According to r2SCAN+rVV10 with HSE06 band edges, a fluorine-for-sulfur substitution (F_S) in Mo2Se3S in P3m1 (in the growth that favours it most) has an E_f(q = +1, EF = E_VBM) of 0.98 eV, an E_f(q = 0, EF = E_VBM) of 1.50 eV and an E_f(q = -1, EF = E_VBM) of 2.84 eV.